Calculated properties

crystal  space group  case  theory  remark  density of states N(E) averaged over approximately EF ± 0.2 eV [states/eV per atom]
La2Ni2Au  Cmmm  -  r2SCAN meta-GGA  -  0.768
Nb2TiC3  C2/m  (010) surface, 14.0 Å film  WC  -  0.375
NbTa2TiC4(100) surface  I-4m2  film thickness 11.0 Å  DFT (PBEsol)  -  0.420
Y5SiSe4  I4/m  (100) surface, 13.6 Å film  MS1  doubtful  0.470
In2TeSe  R-3m  (11-20) surface, 6.4 Å film  r2SCAN meta-GGA  -  0.388
Sc2RhZn  Fm-3m  (110) surface, 9.2 Å film  optB86b-vdW  -  0.895
AgBa2  -  (100) slab, roughly 12 Å in thickness, outermost Ag sites occupied by Cd  AM05  -  0.989
RuCr8  I4/mmm  -  optB86b-vdW  -  0.993